Calculated properties

Within r²SCAN, orthorhombic Sc2AlSn2 (space group Immm) is found to have a number of 5p electrons per tin atom in filled states of 3.1 and a centre of gravity of the occupied Sn 5p states with respect to the Fermi energy of -2.86 eV.